First-principles data

orthorhombic Ca5NiZn2 (space group Fmmm) by r²SCAN -> cell volume per atom 27.9 Å³/atom